Calculated properties

* CuAg2Zn9 in P-1, no. 2: r²SCAN PDOS(EF) of copper 3d orbitals per eV per atom of Cu 0.052, PDOS(EF) of silver 4d orbitals per eV per atom of Ag 0.029, PDOS(EF) of zinc 3d orbitals per eV per atom of Zn 0.005
* CaHfAsP in R3m, no. 160: r²SCAN CIELAB lightness L* 73, a* (CIELAB colour) -5, b* coordinate in CIELAB colour space 19, colour coordinate C* (CIELAB) 20
* Ir2TiAl in I4/mmm: r²SCAN reflectivity for light of wavelength 450 nm 55 %, reflectivity for light of wavelength 550 nm 49 %, reflectivity for light of wavelength 633 nm 46 %, reflectivity for light of wavelength 650 nm 46 %
* NH4PdCl3 in P-4m2: r²SCAN NN N–H separation 1.03 angstrom, NN H–Cl separation 2.44 angstrom, NN Pd–Cl separation 2.46 angstrom
* CaCu3Ni4O12 in Im-3: r²SCAN+U μ0M 0.19 T, DOS spin polarization at EF 100 %
* K3Ca2MoO6 in C2/m, no. 12: r²SCAN+U n-type DOS effective mass 9.4 mₑ, CB effective density of states at room temperature 7.2e+20 per cm³, energy difference from the first conduction band to the next with the same spin 0.01 eV, effective hole mass 46 mₑ, density of states effective mass of holes 21 mₑ, effective valence band density of states (300 K) 2.5e+21 per cm³
* Sc2VC2 in C2/c, no. 15: r²SCAN ΔHf -0.65 eV atom⁻¹
* Na2HAsO4 in P21, no. 4: r²SCAN shifted to the HSE06 gap refractive index extrapolated to infinite wavelength 1.58, high-frequency dielectric constant 2.49, refractive index at 589 nm 1.59, birefringence in the long-wavelength limit 0.073, optical birefringence at 589 nm 0.075, Abbe number 54
* LaTh3Bi4 in Cmmm, no. 65: r²SCAN+rVV10 abs. cross section per particle volume (small sphere in water, 400–700 nm) 8.5 μm²/μm³, abs. cross section per particle volume (small sphere in water, 700–1350 nm) 12 μm²/μm³
* HfNb5C6 in C2/m, no. 12: r²SCAN (remark: metallic, and in good metals electrons carry most of the heat) B/G ratio 1.43, speed of longitudinal sound waves 8.20 km/s, transverse acoustic velocity 4.93 km/s, average sound velocity 5.45 km/s, Debye temperature θD 721 K, amorphous limit of the lattice thermal conductivity 2.0 W m⁻¹ K⁻¹
* CaZn4 in Cmcm, no. 63: r²SCAN plasma frequency 5.54 eV, √⟨v_F²⟩ 6.73 ×10⁵ m/s, bulk resistivity × electron mean free path 11.9 ×10⁻¹⁶ Ω m², smallest principal plasma frequency 5.26 eV, Drude plasma energy (maximum over directions) 5.77 eV, ρ × λ (best axis) 10.9 ×10⁻¹⁶ Ω m²
* Sc12Ni6P in Im-3: r²SCAN size of the Ni NMR quadrupolar coupling CQ 35.2 MHz, highest NQR transition frequency for Ni 19.6 MHz, phosphorus electric field gradient (Vzz) 0.00 ×10²¹ V/m²
* Na3Mn2US6 in C2/m, no. 12: r²SCAN average volume of sodium atoms by Bader partitioning 9.1 Å^3, average volume of manganese atoms by Bader partitioning 11.7 Å^3, average volume of uranium atoms by Bader partitioning 18.0 Å^3, average volume of sulfur atoms by Bader partitioning 29.5 Å^3
* Ru3Sn2S2 in R-3m, no. 166: r²SCAN density of states at the Fermi level 0.37 per eV per atom
* C11H12Cl2N2S2 in Fdd2, no. 43: r²SCAN+rVV10 volume 11.0 A^3/atom
* CaNb2F11 in Ibam, no. 72: r²SCAN computed total gap width in the non-metallic spin channel 5.56 eV
* Zr5NbRh4 in P4/mmm, no. 123: r²SCAN average volume of zirconium atoms by Bader partitioning 14.3 Å^3, average volume of niobium atoms by Bader partitioning 21.9 Å^3, average volume of rhodium atoms by Bader partitioning 22.0 Å^3
* Na3Cd2AuO6 in C2/m, no. 12: r²SCAN NN Au–O separation 2.03 angstrom, NN Cd–O separation 2.30 angstrom, NN Na–O separation 2.34 angstrom
* Ba8Au3In2 in Cmmm, no. 65: r²SCAN NN Ba–Au separation 3.44 angstrom, NN Ba–In separation 3.52 angstrom
* CeRhIn in P-62m, no. 189: r²SCAN ρ × λ (worst axis) 26.4 ×10⁻¹⁶ Ω m², charge-current spin polarization Pj -47 %
* CoRh3 in Pm-3m, no. 221: r²SCAN CIELAB lightness L* 89, a* (CIELAB colour) 1, b* coordinate in CIELAB colour space 1, colour coordinate C* (CIELAB) 1
* C13H14N2O5S in P-1, no. 2: r²SCAN+rVV10 CBM effective mass 17.00 mₑ
* Sn5W8O22 in P63/m, no. 176: r²SCAN + spin-orbit coupling VB spin splitting 0.00 meV, spin-splitting coefficient αVB 0.00 eV Å, magnitude of the conduction-band spin splitting 0.00 meV, k-linear conduction-band spin-splitting coefficient 0.00 eV Å
* GaHf3N2 in P63/mmc, no. 194: r²SCAN rigidity modulus 130 GPa, Young modulus 320 GPa, Poisson's ratio σ 0.23, mass per unit volume 12.4 g/cm3, bulk modulus (K) 197 GPa, universal elastic anisotropy (AU) 0.08